DFT results

When LaIrAg in No. 74 is calculated with hybrid DFT (HSE06) (remark: without LO-TO splitting), the top optical phonon is 261 cm⁻¹.